At the PBE level, SrCaHf2O6 (P4/mmm) shows a formation energy from the elements of -3.29 eV per atom.
At the r2SCAN level, monoclinic HfSi5Ge6 (C2) shows a cell volume per atom of 22.6 Å³ per atom.
According to PBE, Ti4MoCN4 (R3m) has a formation energy from the elements of -1.34 eV per atom.
At the PBEsol level, defect chalcopyrite Ga2CdS4 (I-4) (+1.5% uniaxial strain along [100]) shows a calculated minimum direct energy gap of 2.069 eV. Measurements on unstrained Ga2CdS4 (thiogallate, I-4) find a smallest direct gap of 3.25 eV (300 K, forbidden transition, optical).
According to PW91, monoclinic ordered Mg0.375Zn0.625O (Pm) (-2% uniaxial strain along [001]) has a directionally averaged hole effective mass (harmonic mean) of 0.752 m_0.
At the PBEsol level, trigonal In3Ag6Au5 (P3m1) (-1.5% biaxial strain in the (0001) plane) shows an εzz (z normal to the (0001) plane) of 1.631 %.
At the LDA level, an ultrathin sheet of ordered WS0.5Se1.5 (remark: doubtful) shows an electron affinity (EA) of 4.12 eV.
According to SevenNet-l3i5 (machine-learned potential), hexagonal ordered Mg0.2Cd0.8O (P63mc) (remark: without LO-TO splitting) has a highest-frequency Γ mode without LO–TO splitting of 534 cm^-1.